First-principles data

Calculations on Zn$_{6}$PdTi$_{5}$ in Immm with DFT-r2SCAN yield a cell volume per atom of 15 A^3/atom.
With DFT-r2SCAN, we obtain for ZrCu6In6 in Immm a cell volume per atom of 17 A^3/atom.